When vacancy-compensated P21/c ZrO2 with 6.25 cation% La and 1.56% of the O sites empty (dopants filling adjacent cation layers in sequence, layer normal along c of the polar phase) (supercell of Zr30La2O63, σij = 0 for all components) is calculated with r2SCAN+rVV10, the εr^S (static, mean) is 20.3, the ε_min^S (static, smallest principal value) is 16.9, the middle principal static relative permittivity at fixed strain is 21.2 and the largest principal static dielectric constant at fixed strain is 22.8.

When polar orthorhombic (Pca21) HfO2 with Er on 18.8% of the cation sites and compensating vacancies on 4.69% of the O sites (stress-free, one quasi-random Hf26Er6O61 cell) is calculated with DFT-PBEsol (remark: the polar phase is strongly distorted; linear only in small fields), the εr^S (static, mean) is 28.1, the εaa(0) at fixed strain, a being the long axis is 22.3, the ε22(0), electronic plus ionic, at fixed strain is 25.7 and the static relative permittivity εr along the polar c-axis at constant strain is 36.3.

We ran DFT (LDA) on Y-doped monoclinic Hf0.5Zr0.5O2 (P21/c) with Y on 6.25% of cation sites and charge-compensating vacancies on 1.56% of O sites (epitaxially strained to the (001) plane of the polar phase at +2% biaxial strain, in its own lowest-energy orientation, single Hf15Zr15Y2O63 SQS) (remark: not checked against measurements) and found that its εr^S (static, mean) is 18.0, its out-of-plane static dielectric constant at constant strain, long and twofold axes lying in the film plane is 20.2, its average ion-clamped dielectric constant ε∞ is 5.02, its ε_min^S (static, smallest principal value) is 15.5, its middle principal static relative permittivity at fixed strain is 18.2 and its largest principal static dielectric constant at fixed strain is 20.2.

We ran r2SCAN+rVV10 on Hf0.5Zr0.5O2, tetragonal, S.G. P42/nmc, 25% of cation sites occupied by Ge (stress-free, Hf12Zr12Ge8O64 SQS supercell, one configuration) (remark: this method missed its lab check; the tetragonal cell is distorted, and is tetragonal only on average; the cell is held, and may deform if free) and found that its εr^S (static, mean) is 27.1, its ε_min^S (static, smallest principal value) is 17.0, its middle principal static relative permittivity at fixed strain is 28.7 and its largest principal static dielectric constant at fixed strain is 35.7.

When Ce-doped monoclinic ZrO2 (P21/c) with 6.25% of cation sites substituted (epitaxially strained to the (111) plane of the polar phase at +3% biaxial strain, in its own lowest-energy orientation, single Zr30Ce2O64 SQS) is calculated with r2SCAN+rVV10 (remark: not checked against measurements), the εr^S (static, mean) is 22.6, the out-of-plane static permittivity at fixed strain, long axis about 55° and twofold axis about 55° from the film normal, with the normal inside the obtuse monoclinic angle is 22.8, the average ion-clamped dielectric constant ε∞ is 5.14, the ε_min^S (static, smallest principal value) is 19.0, the middle principal static relative permittivity at fixed strain is 23.5 and the largest principal static dielectric constant at fixed strain is 25.2.

When t-phase (P42/nmc) Hf0.5Zr0.5O2 with an uncompensated O-vacancy concentration of 3.12% of O sites (epitaxially strained to the (001) plane of the polar phase at 0% biaxial strain, in its own lowest-energy orientation, single Hf16Zr16O62 SQS) is calculated with DFT-PBEsol (remark: the same calculation in r2SCAN+rVV10 missed its lab check), the εr^S (static, mean) is 74.8, the static κ normal to the film at fixed strain, in-plane fourfold axis is 105.0, the ε_min^S (static, smallest principal value) is 19.0, the middle principal static relative permittivity at fixed strain is 99.3 and the largest principal static dielectric constant at fixed strain is 106.0.

When charge-compensated Lu-doped tetragonal Hf0.5Zr0.5O2 (P42/nmc) with Lu on 6.25% of cation sites and vacancies on 1.56% of O sites (epitaxially strained to the (111) plane of the polar phase at -2% biaxial strain, in its own lowest-energy orientation, single Hf15Zr15Lu2O63 SQS) is calculated with DFT-PBEsol (remark: the same calculation in r2SCAN+rVV10 missed its lab check; the tetragonal cell is distorted, and is tetragonal only on average), the εr^S (static, mean) is 34.5, the static εzz at fixed strain, z along the film normal and the fourfold axis at about 55° to z is 37.5, the ε_min^S (static, smallest principal value) is 20.9, the middle principal static relative permittivity at fixed strain is 38.0 and the largest principal static dielectric constant at fixed strain is 44.6.

When (La, P) co-doped monoclinic Hf0.5Zr0.5O2 (P21/c) with 6.25% La and 6.25% P on the cation sites (stress-free, Hf14Zr14La2P2O64 SQS supercell, one configuration) is calculated with DFT-PBEsol, the εr^S (static, mean) is 20.6, the ε_min^S (static, smallest principal value) is 17.2, the middle principal static relative permittivity at fixed strain is 19.3 and the largest principal static dielectric constant at fixed strain is 25.3.

When B-doped monoclinic ZrO2 (P21/c) with B on 6.25% of cation sites and charge-compensating vacancies on 1.56% of O sites (stress-free, Zr30B2O63 SQS supercell, one configuration) is calculated with r2SCAN+rVV10, the εr^S (static, mean) is 18.5, the ε_min^S (static, smallest principal value) is 16.1, the middle principal static relative permittivity at fixed strain is 19.2 and the largest principal static dielectric constant at fixed strain is 20.3.

We ran r2SCAN+rVV10 with PBEsol's Born charges and ε∞ on anatase-phase TiO2 with 1 Ba substituted for Ti and 2 H inserted interstitially in a cell of 16 formula units (most stable configuration found, cell and ions fully relaxed, C2 symmetry, ideal anatase axes (a ≤ b), single-domain response at fixed strain, T = 0 K) (remark: this method missed its lab check) and found that its average static dielectric constant is 37.6, its static dielectric tensor component εaa is 41.9, its static dielectric constant along b is 41.9 and its static k value in the c direction is 28.9.

When Eu-doped monoclinic Hf0.5Zr0.5O2 (P21/c) with Eu on 6.25% of cation sites and charge-compensating vacancies on 1.56% of O sites (stress-free, Hf15Zr15Eu2O63 SQS supercell, one configuration) is calculated with DFT (LDA), the εr^S (static, mean) is 18.3, the ε_min^S (static, smallest principal value) is 15.2, the middle principal static relative permittivity at fixed strain is 19.0 and the largest principal static dielectric constant at fixed strain is 20.6.

We ran r2SCAN+rVV10 on ZrO2 (polar orthorhombic Pca2₁) doped with Ca on 3.12% of the cation sublattice and charge-balanced by vacancies on 1.56% of O sites ((001) film, 0% biaxial strain, one Zr31CaO63 SQS) (remark: not checked against measurements) and found that its εr^S (static, mean) is 25.0, its out-of-plane static relative permittivity of the film, strain-clamped is 27.6, its average ion-clamped dielectric constant ε∞ is 4.99, its εaa(0) at fixed strain, a being the long axis is 21.3, its ε22(0), electronic plus ionic, at fixed strain is 26.2 and its static relative permittivity εr along the polar c-axis at constant strain is 27.6.

When HfO2:(Y,Nb) in the polar Pca2₁ phase, on 6.25% and 6.25% of cation sites respectively ((001) film, +2% biaxial strain, one Hf28Y2Nb2O64 SQS) is calculated with r2SCAN+rVV10 (remark: not checked against measurements), the εr^S (static, mean) is 24.7, the out-of-plane static relative permittivity of the film, strain-clamped is 25.0, the average ion-clamped dielectric constant ε∞ is 4.79, the εaa(0) at fixed strain, a being the long axis is 20.8, the ε22(0), electronic plus ionic, at fixed strain is 28.5 and the static relative permittivity εr along the polar c-axis at constant strain is 25.0.

We ran r2SCAN+rVV10 on charge-compensated Mg-doped tetragonal Hf0.5Zr0.5O2 (P42/nmc) with Mg on 6.25% of cation sites and vacancies on 3.12% of O sites (epitaxially strained to the (111) plane of the polar phase at 0% biaxial strain, in its own lowest-energy orientation, single Hf15Zr15Mg2O62 SQS) (remark: this method missed its lab check; the tetragonal cell is distorted, and is tetragonal only on average) and found that its εr^S (static, mean) is 31.9, its static εzz at fixed strain, z along the film normal and the fourfold axis at about 55° to z is 31.1, its ε_min^S (static, smallest principal value) is 20.5, its middle principal static relative permittivity at fixed strain is 33.7 and its largest principal static dielectric constant at fixed strain is 41.4.

When HfO2 (polar orthorhombic Pca2₁) doped with La on 18.8% of the cation sublattice and charge-balanced by vacancies on 4.69% of O sites (stress-free, Hf26La6O61 SQS supercell, one configuration) is calculated with DFT-r2SCAN (remark: the polar phase is strongly distorted), the εr^S (static, mean) is 24.0, the εaa(0) at fixed strain, a being the long axis is 23.2, the ε22(0), electronic plus ionic, at fixed strain is 23.4 and the static relative permittivity εr along the polar c-axis at constant strain is 25.5.

We ran DFT-PBEsol on rutile TiO2 with 2 Al_Ti and 1 V_O per 8-f.u. cell (lowest arrangement found, (100) film at 0% biaxial strain, space group Cm, the ideal rutile cell's axes, single domain at 0 K and fixed strain) (remark: the same calculation in r2SCAN+rVV10 missed its lab check; undoped rutile TiO2 comes out much too soft) and found that its average static dielectric constant is 45.3, its out-of-plane static κ is 29.1, its static dielectric tensor component εaa is 29.2, its static dielectric constant along b is 29.1 and its static k value in the c direction is 77.7.

We ran DFT-r2SCAN on tetragonal Hf0.5Zr0.5O2 (P42/nmc) whose cation sites are 12.5% Y and 6.25% Ge and whose O sites are 3.12% vacant for charge compensation (stress-free, Hf13Zr13Y4Ge2O62 SQS supercell, one configuration) (remark: the same calculation in r2SCAN+rVV10 missed its lab check; the tetragonal cell is distorted, and is tetragonal only on average) and found that its εr^S (static, mean) is 34.9, its ε_min^S (static, smallest principal value) is 25.2, its middle principal static relative permittivity at fixed strain is 37.7 and its largest principal static dielectric constant at fixed strain is 41.7.

When tetragonal (P42/nmc) HfO2 with Mg on 3.12% of the cation sites and compensating vacancies on 1.56% of the O sites (clamped to the polar phase's (111) plane at +1% biaxial strain, in its own lowest orientation, one quasi-random Hf31MgO63 cell) is calculated with DFT-PBEsol (remark: the same calculation in r2SCAN+rVV10 missed its lab check; the tetragonal cell is distorted, and is tetragonal only on average), the εr^S (static, mean) is 35.1, the static εzz at fixed strain, z along the film normal and the fourfold axis at about 55° to z is 36.2, the ε_min^S (static, smallest principal value) is 20.7, the middle principal static relative permittivity at fixed strain is 35.7 and the largest principal static dielectric constant at fixed strain is 48.9.

When charge-compensated Y-doped tetragonal HfO2 (P42/nmc) with Y on 6.25% of cation sites and vacancies on 1.56% of O sites (epitaxially strained to the (001) plane of the polar phase at 0% biaxial strain, in its own lowest-energy orientation, single Hf30Y2O63 SQS) is calculated with DFT-PBEsol (remark: the same calculation in r2SCAN+rVV10 missed its lab check; the tetragonal cell is distorted, and is tetragonal only on average; linear only in small fields), the εr^S (static, mean) is 30.3, the static κ normal to the film at fixed strain, in-plane fourfold axis is 32.1, the ε_min^S (static, smallest principal value) is 22.0, the middle principal static relative permittivity at fixed strain is 29.6 and the largest principal static dielectric constant at fixed strain is 39.2.

We ran DFT-PBEsol on charge-compensated Gd-doped tetragonal Hf0.5Zr0.5O2 (P42/nmc) with Gd on 6.25% of cation sites and vacancies on 1.56% of O sites (epitaxially strained to the (001) plane of the polar phase at +3% biaxial strain, in its own lowest-energy orientation, single Hf15Zr15Gd2O63 SQS) (remark: the same calculation in r2SCAN+rVV10 missed its lab check; the tetragonal cell is distorted, and is tetragonal only on average) and found that its εr^S (static, mean) is 26.4, its static κ normal to the film at fixed strain, in-plane fourfold axis is 25.9, its ε_min^S (static, smallest principal value) is 22.9, its middle principal static relative permittivity at fixed strain is 26.2 and its largest principal static dielectric constant at fixed strain is 30.2.

We ran DFT (LDA) on HfO2 (polar orthorhombic Pca2₁) doped with Ca on 3.12% of the cation sublattice and charge-balanced by vacancies on 1.56% of O sites ((001) film, +1% biaxial strain, one Hf31CaO63 SQS) (remark: not checked against measurements) and found that its εr^S (static, mean) is 21.9, its out-of-plane static relative permittivity of the film, strain-clamped is 22.0, its average ion-clamped dielectric constant ε∞ is 5.09, its εaa(0) at fixed strain, a being the long axis is 19.6, its ε22(0), electronic plus ionic, at fixed strain is 24.0 and its static relative permittivity εr along the polar c-axis at constant strain is 22.0.

When Hf0.5Zr0.5O2 (polar orthorhombic Pca2₁) doped with Mg on 3.12% of the cation sublattice and charge-balanced by vacancies on 1.56% of O sites ((001) film, -3% biaxial strain, one Zr16Hf15MgO63 SQS) is calculated with DFT (LDA) (remark: not checked against measurements), the εr^S (static, mean) is 21.9, the out-of-plane static relative permittivity of the film, strain-clamped is 25.1, the average ion-clamped dielectric constant ε∞ is 5.28, the εaa(0) at fixed strain, a being the long axis is 18.5, the ε22(0), electronic plus ionic, at fixed strain is 22.2 and the static relative permittivity εr along the polar c-axis at constant strain is 25.1.

When tetragonal (P42/nmc) ZrO2 with Ba on 6.25% of the cation sites and W on 6.25% of the cation sites (stress-free, one quasi-random Zr28Ba2W2O64 cell) is calculated with DFT-PBEsol (remark: the same calculation in r2SCAN+rVV10 missed its lab check; the tetragonal cell is distorted, and is tetragonal only on average), the εr^S (static, mean) is 42.7, the ε_min^S (static, smallest principal value) is 25.7, the middle principal static relative permittivity at fixed strain is 46.0 and the largest principal static dielectric constant at fixed strain is 56.3.

When (Y, Ta) co-doped monoclinic HfO2 (P21/c) with 6.25% Y and 6.25% Ta on the cation sites (epitaxially strained to the (001) plane of the polar phase at +2% biaxial strain, in its own lowest-energy orientation, single Hf28Y2Ta2O64 SQS) is calculated with DFT-r2SCAN (remark: not checked against measurements), the εr^S (static, mean) is 18.4, the out-of-plane static dielectric constant at constant strain, long and twofold axes lying in the film plane is 21.0, the average ion-clamped dielectric constant ε∞ is 4.56, the ε_min^S (static, smallest principal value) is 15.2, the middle principal static relative permittivity at fixed strain is 18.7 and the largest principal static dielectric constant at fixed strain is 21.1.

When tetragonal (P42/nmc) HfO2 with N on 9.38% of the anion sites and compensating vacancies on 4.69% of the O sites (stress-free, Hf32O55N6 cell) is calculated with DFT-PBEsol (remark: the same calculation in r2SCAN+rVV10 missed its lab check; the tetragonal cell is distorted, and is tetragonal only on average; the cell is held, and may deform if free; functionals disagree widely; the atoms moved further after the cell was relaxed, which leaves some stress), the εr^S (static, mean) is 51.1, the ε_min^S (static, smallest principal value) is 22.8, the middle principal static relative permittivity at fixed strain is 40.6 and the largest principal static dielectric constant at fixed strain is 89.8.

We ran r2SCAN+rVV10 with PBEsol's Born charges and ε∞ on a rutile TiO2/SnO2 (001) superlattice (1 and 1 cation planes in turn, stress-free, space group Cmm2, the ideal rutile cell's axes a ≤ b, single domain at 0 K and fixed strain) (remark: this method missed its lab check; the cell is polar, so this may be a frozen ferroelectric's response; undoped rutile TiO2 comes out much too soft) and found that its average static dielectric constant is 34.9, its out-of-plane static dielectric constant is 61.5, its static dielectric tensor component εaa is 21.5, its static dielectric constant along b is 21.5 and its static k value in the c direction is 61.5.

When polar orthorhombic (Pca21) Hf0.5Zr0.5O2 with V on 6.25% of the cation sites and N on 3.12% of the anion sites (stress-free, one quasi-random Hf15Zr15V2O62N2 cell) is calculated with DFT-PBEsol, the εr^S (static, mean) is 26.4, the εaa(0) at fixed strain, a being the long axis is 23.0, the ε22(0), electronic plus ionic, at fixed strain is 28.3 and the static relative permittivity εr along the polar c-axis at constant strain is 27.9.

When (La, Sc) co-doped Ruddlesden-Popper Sr2TiO4 (2 La on Sr sites and 2 Sc on Ti sites per 4 formula units) (lowest arrangement found, stress-free, space group Pc, the ideal Ruddlesden-Popper cell's axes a ≤ b, single domain at 0 K and fixed strain) is calculated with r2SCAN+rVV10 with PBEsol's Born charges and ε∞ (remark: this method missed its lab check), the average static dielectric constant is 25.8, the static dielectric tensor component εaa is 28.9, the static dielectric constant along b is 28.9 and the static k value in the c direction is 19.6.

We ran DFT-r2SCAN on tetragonal HfO2 (P42/nmc) whose cation sites are 6.25% Gd and 3.12% Si and whose O sites are 1.56% vacant for charge compensation (stress-free, Hf29Gd2SiO63 SQS supercell, one configuration) (remark: the same calculation in r2SCAN+rVV10 missed its lab check; the tetragonal cell is distorted, and is tetragonal only on average; the cell is held, and may deform if free) and found that its εr^S (static, mean) is 31.4, its ε_min^S (static, smallest principal value) is 21.9, its middle principal static relative permittivity at fixed strain is 32.6 and its largest principal static dielectric constant at fixed strain is 39.8.

We ran DFT (LDA) on the anatase polymorph of TiO2 with 2 O-site vacancies and substitution of 4 Ti by Al per 16 formula units (lowest-energy configuration found, relaxed to zero stress, space group P-1, parent anatase axes with a ≤ b, single domain at 0 K and constant strain) (remark: the same calculation in r2SCAN+rVV10 missed its lab check; a lower form of the anatase cell exists) and found that its average static dielectric constant is 18.1, its static dielectric tensor component εaa is 17.2, its static dielectric constant along b is 20.3 and its static k value in the c direction is 16.8.

We ran r2SCAN+rVV10 with PBEsol's Born charges and ε∞ on anatase TiO2 with 2 Al for Ti and 1 O vacancy in 12 formula units (one quasi-random cell, stress-free, space group P1, the ideal anatase cell's axes a ≤ b, single domain at 0 K and fixed strain) (remark: this method missed its lab check) and found that its average static dielectric constant is 30.3, its static dielectric tensor component εaa is 31.0, its static dielectric constant along b is 39.4 and its static k value in the c direction is 20.6.

When t-phase (P42/nmc) Hf0.75Zr0.25O2 with an uncompensated O-vacancy concentration of 4.69% of O sites (stress-free, Hf24Zr8O61 SQS supercell, one configuration) is calculated with DFT-r2SCAN (remark: the same calculation in r2SCAN+rVV10 missed its lab check; the tetragonal cell is distorted, and is tetragonal only on average; functionals disagree widely), the εr^S (static, mean) is 105.1, the ε_min^S (static, smallest principal value) is 18.6, the middle principal static relative permittivity at fixed strain is 49.5 and the largest principal static dielectric constant at fixed strain is 247.1.